Calculated properties

Task: estimate the HSE06 on r2SCAN geometries result for a Ga atom (bonded to 5 O at 1.87 to 2.17 Å) in reduced-density amorphous InGaZnO₄ (ρ = 5.24 g cm⁻³) (no defects, quench #6) (remark: such values missed their lab check; a learned potential made the glass).
Answer: C_Q(⁷¹Ga) 5.8 MHz